Computed values

Task: estimate the TASK result for a Si dangling bond (backed by two Si and one Ge, a centre of the Pb family) with added S near the interface of SiO2 on Si0.75Ge0.25(001) strained to Si (0.9 Å into the Si0.75Ge0.25 from interface 1) (remark: one site in one model; one charge is only metastable; a lower structure may be missing; the same calculation in HSE06 missed its lab check).
Answer: thermodynamic charge transition level ε(0/-1) referenced to the Si₀.₇₅Ge₀.₂₅ valence band maximum -0.11 eV